r2SCAN gives intermetallic MgAg2Au8 (space group C2/m, No. 12) a Mg–Au nearest-neighbor distance of 2.86 Å, a closest Au–Au contact distance of 2.87 Å and a closest Ag–Ag contact distance of 2.90 Å.